{"formula": "a-SiO2 (4.1 OH/nm²)", "case": "etch step (*O)3SiF + CHF3(g) → (*O)2SiF2 + *OCHF2 (CHF3 breaking the Si-O back bond), at the Si that starts bonded to F at 1.58, O at 1.60, O at 1.61 and O at 1.63 Å, whose 1.63 Å bond breaks, 1.45 nm² cell", "xc": "r²SCAN+rVV10", "remark": "one patch of a glass that a learned potential made; one site of one small amorphous model; the reference surface relaxed to a lower form; the surface is metastable, as it has a lower form", "HOMO level of the slab before the etch step (E_vac = 0) [eV]": -8.31, "lowest unoccupied level of the slab relative to the vacuum level before reaction [eV]": -2.10, "change Δp in the outward component of the cell's electric dipole moment from the starting surface to the final state with products adsorbed [e Å]": 0.00}
{"formula": "H/Si(110) at a coverage of one H on every top-layer Si atom", "case": "etch step (*Si)(*SiH)SiF2 + HF(g) → (*SiH)SiF3 + *SiH (HF breaking the Si-Si back bond; once the site has reacted with 1 HF), 1.25 nm² cell", "xc": "r²SCAN+rVV10", "remark": "its k-points omit Γ, so the gap may be too wide", "HOMO level of the slab before the etch step (E_vac = 0) [eV]": -5.50, "lowest unoccupied level of the slab relative to the vacuum level before reaction [eV]": -3.45}
{"formula": "amorphous Si3N4 with 4.3 NH2 and 4.3 NH per nm²", "case": "full inhibitor layer of methanethiol (bound by MeSH + NH2* → CH3S* + NH3), 1.16 nm² cell, 3.4 molecules per nm²", "xc": "r²SCAN+rVV10", "remark": "one patch of a glass that a learned potential made; the slab has a lower form; this layer may not form", "E_HOMO − E_vac of the slab [eV]": -5.14, "LUMO energy of the slab relative to the vacuum level [eV]": -1.33}
{"formula": "HF-exposed hydroxylated wurtzite ZnO(0001) surface (initially 5.6 bridging OH per nm², 0.9 HF per nm² adsorbed)", "case": "1.08 nm² cell", "xc": "r²SCAN+rVV10", "remark": "a rebuilt layer, which a real surface needn't reach; the polar slab has an unscreened field", "HOMO level of the slab relative to vacuum [eV]": -5.22, "CBM of the slab vs. vacuum [eV]": -3.58}
{"formula": "Si0.5Ge0.5(100)-(2×1), with one H on each dimer atom, after adsorbing 4.9 HCl per nm²", "case": "1.23 nm² cell", "xc": "HSE06//r²SCAN+rVV10", "remark": "a rebuilt layer, which a real surface needn't reach; one random arrangement of the alloy; r2SCAN+rVV10 missed its lab check on level shifts", "HOMO level of the slab relative to vacuum [eV]": -5.91, "CBM of the slab vs. vacuum [eV]": -3.88}
{"formula": "Ge(111), with one H on each top Ge atom", "case": "etch step (*Ge)3GeH + NH3(g) → (*Ge)2GeH(NH2) + *GeH (NH3 breaking the Ge-Ge back bond), 1.25 nm² cell", "xc": "r²SCAN+rVV10", "remark": "its k-points omit Γ, so the gap may be too wide", "HOMO level of the slab before the etch step (E_vac = 0) [eV]": -4.69, "lowest unoccupied level of the slab relative to the vacuum level before reaction [eV]": -3.21}
{"formula": "HF-treated Al2O3(0001) (alpha phase, bare before treatment, 5.1 molecules adsorbed per nm²)", "case": "1.37 nm² cell", "xc": "r²SCAN+rVV10", "remark": "a rebuilt layer, which a real surface needn't reach", "HOMO level of the slab relative to vacuum [eV]": -8.20, "CBM of the slab vs. vacuum [eV]": -2.99}
{"formula": "(001)-oriented CuCl2 surface", "case": "1.67 nm² cell", "xc": "HSE06-D3(BJ)//r²SCAN+rVV10", "remark": "a lower magnetic state may exist", "HOMO level of the slab relative to vacuum [eV]": -7.99, "CBM of the slab vs. vacuum [eV]": -5.46}
{"formula": "a-HfO2 (6.7 OH/nm²)", "case": "full inhibitor layer of acetylacetone (enol) (bound by Hacac + OH* → C5H7O2* + H2O), 1.19 nm² cell, 3.3 molecules per nm²", "xc": "r²SCAN+rVV10", "remark": "one patch of a glass that a learned potential made", "E_HOMO − E_vac of the slab [eV]": -4.26, "LUMO energy of the slab relative to the vacuum level [eV]": -1.74}
{"formula": "bare diamond(100), with symmetric dimers (2×1)", "case": "1.01 nm² cell", "xc": "r²SCAN+rVV10", "remark": "r2SCAN+rVV10's magnetism here may be an artefact", "HOMO level of the slab relative to vacuum [eV]": -5.97, "CBM of the slab vs. vacuum [eV]": -4.09}
{"formula": "(10-10) surface of AlN with one NH2 group on each outermost aluminum atom and one hydrogen atom on each outermost nitrogen atom", "case": "reaction N-AlMe(OiPr)* + N → N-Al(OiPr)(CH2)* + NH (hydrogen abstraction by a radical; following N-H* + AlMe2(OiPr) → N-AlMe(OiPr)* + CH4; the grafted Al is bonded to one N and one NH2 of the surface), 0.93 nm² cell", "xc": "r²SCAN+rVV10", "E_HOMO (slab, vs. vacuum, after reaction, any gas product removed) [eV]": -5.21, "lowest unoccupied energy level of the product slab with respect to vacuum, without any gaseous by-product [eV]": -2.51, "reaction-induced change in the cell's outward surface dipole, with any gaseous byproduct removed, relative to the surface before the step [e Å]": 0.01}
{"formula": "MnO (100) surface, no adsorbates", "case": "1.35 nm² cell", "xc": "HSE06-D3(BJ)//r²SCAN+rVV10", "HOMO level of the slab relative to vacuum [eV]": -4.72, "CBM of the slab vs. vacuum [eV]": -1.75}
{"formula": "4H-SiC(0001), with one OH on each top Si atom", "case": "0.98 nm² cell", "xc": "HSE06-D3(BJ)//r²SCAN+rVV10", "remark": "on the hexagonally stacked one of this polytype's two terraces", "E_HOMO − E_vac of the slab [eV]": -6.28, "LUMO energy of the slab relative to the vacuum level [eV]": -2.91}
{"formula": "wurtzite CoO(0001) with 5.7 bridging OH per nm² (a model of cobalt's native oxide)", "case": "full inhibitor layer of 3-hexyne (bound by hexyne + H* → C6H11*), 1.40 nm² cell, 2.8 molecules per nm²", "xc": "r²SCAN+rVV10", "remark": "this layer may not form", "E_HOMO − E_vac of the slab [eV]": -3.98, "LUMO energy of the slab relative to the vacuum level [eV]": -3.02}